DFT results

Within HSE06+D3(BJ), S substituting for Te (site 1 of 3) in ZrTe3 (P21/m) (1 in 24) is found to have a density of states within about 0.4 eV of the Fermi level of 0.193 states/eV per atom.
Within optPBE-vdW, substitutional Ti on the Pu site (Ti_{Pu}) (6-fold site) in Pu5Os3 (C2/c) (1 out of 20) is found to have a density of states within about 0.4 eV of the Fermi level of 2.694 states/eV per atom, a spin polarisation near the Fermi level of 73.38 %, a net spin moment of the cell of 90.92 μB and a largest spin moment on one atom of 4.949 μB.
Within r²SCAN+rVV10, 1T-niobium(IV) telluride (P-3m1) is found to have a density of states within about 0.4 eV of the Fermi level of 0.560 states/eV per atom.
ScCu5 (P6/mmm) was studied in vdW-DF3-opt1, where its density of states within about 0.4 eV of the Fermi level equals 0.595 states/eV per atom.
Ti3Nb2Al2 (R-3m) was studied in LAK, where its density of states within about 0.4 eV of the Fermi level equals 0.937 states/eV per atom.
Cu2C3S3 (P-1) was studied in r²SCAN+SOC, where its density of states within about 0.4 eV of the Fermi level equals 0.199 states/eV per atom.
Substitutional Ag on the Pt site (Ag_{Pt}) in Cr3Si-type Mo3Pt (1 out of 8) was studied in r²SCAN+SOC, where its density of states within about 0.4 eV of the Fermi level equals 0.931 states/eV per atom.
Pd3AgSe6 (R3) was studied in r²SCAN-L (remark: doubtful), where its density of states within about 0.4 eV of the Fermi level equals 0.477 states/eV per atom.
The neutral Bi self-interstitial (Bi_{i}) in NiBi2O6 (Pnnm) (periodic cell with 36 atoms) was studied in PBEsol, where its density of states within about 0.4 eV of the Fermi level equals 0.287 states/eV per atom.
The neutral Cu self-interstitial (Cu_{i}) in CuGaCr4S8 (F-43m) (periodic cell with 28 atoms) was studied in PBEsol (remark: not the ground state), where its density of states within about 0.4 eV of the Fermi level equals 0.220 states/eV per atom, its spin polarisation near the Fermi level equals -37.35 %, its net spin moment of the cell equals 23 μB and its largest spin moment on one atom equals 2.628 μB.
Within r2SCAN, V3GeO8 (Immm) is found to have a density of states within about 0.4 eV of the Fermi level of 0.241 states/eV per atom, a spin polarisation near the Fermi level of 99.82 % and a largest spin moment on one atom of 1.089 μB.
Within LDA, neutral antisite Sn on the As sublattice (Sn_{As}) (site 1 of 2) in Sn4As3S (Cmmm) (periodic cell with 32 atoms) is found to have a density of states within about 0.4 eV of the Fermi level of 0.423 states/eV per atom.